Calculated properties

At the SevenNet-l3i5+D3(BJ) (machine-learned potential) level, a neutral vacant S site (site 2 of 3) in TiHf2S6 (space group P-3m1, No. 164) (36-atom cell, μi = μi(pure element)) shows a formation energy of 2.36 eV.
According to DFT-PBE, ordered Cd0.5Zn0.5Te (11-20) (space group P3m1, No. 156) (4.5-Å-thick slab) has a nearest-neighbor distance averaged over all atoms of 2.652 Å, a film thickness t from the outermost nuclear positions of 2.942 Å and a shortest interatomic distance d_min of 2.603 Å.
According to DFT-PBE, Al3GaAs4 (space group P-43m) (remark: doubtful) has a static εr of 12.8.
According to DFT-r2SCAN, ordered RuGe0.5Si0.5 (space group P21, No. 4) has a V/N of 13.7 Å3/atom.